DFT results

| Crystal | Space group | System | Theory | Result |
|---|---|---|---|---|
| La3Pd5Si | C2/m | Cu substituting for Pd (12-fold site), 1 in 20 | r²SCAN | a 10.66 Å; unit-cell parameter b 13.23 Å; unit-cell edge length c 7.497 Å; avg. dopant–NN distance (2 neighbors) 2.383 Å; volume change per atom -0.214 % |
| monoclinic Mn<sub>2</sub>CoPtNi<sub>8</sub> | P2/m, No. 10 | - | HSE06 | density of states within about 0.4 eV of the Fermi energy 0.238 states/eV per atom; near-E<sub>F</sub> spin polarization -14.20 %; largest atomic spin magnetic moment 4.020 μ_B |